Simulation summary

Q: What does PBEsol on HSE06 geometries give for Si on Al's site next to interstitial N in wurtzite AlN [P63mc] (charge -1, spin 1/2, about C1 symmetry, nucleus: Al with 4 N at 1.86 to 1.90 Å, 4.98 Å from the atom with the most spin) (remark: this charge is never the stable one; the isotropic part lacks core polarization)?
A: The ²⁷Al isotropic hyperfine coupling constant is 31.3 MHz and the axial part b of the aluminum-27 hyperfine interaction (A∥ = A_iso + 2b) is 0.88 MHz.